Computed values

Within HSE06, a (110) slab of Nb5In (P4/mmm) (7.2 Å thick) is found to have a work function of 4.61 eV.

Within LDA, a (100) slab of TiSi2-type RuAl2 (8.2 Å thick) is found to have a work function of 4.78 eV.

The (110) surface of W5Ir4Ni (P4/mmm) (3.9 Å film) was studied in r²SCAN, where its work function equals 4.54 eV.

A (10-11)-oriented slab of Ti4Mo3 (~11 Å thick ({433} of the parent cubic lattice)) was studied in HSEsol, where its work function equals 3.19 eV.